{"formula": "tetragonal (P42/nmc) HfO2 with Se on 1.56% of the anion sites", "case": "no external stress, supercell composition Hf32O63Se", "xc": "r²SCAN+rVV10", "remark": "the tetragonal cell is distorted, and is tetragonal only on average; the cell is held, and may deform if free", "mean Born effective charge of Hf [e]": 5.19, "mean Born effective charge of O [e]": -2.61, "mean Born effective charge of Se [e]": -1.72}
{"formula": "HfO2 (monoclinic, P21/c) with an S anion-site fraction of 1.56%", "case": "no external stress, supercell composition Hf32O63S", "xc": "r²SCAN+rVV10", "mean Born effective charge of Hf [e]": 5.15, "mean Born effective charge of O [e]": -2.59, "mean Born effective charge of S [e]": -1.89}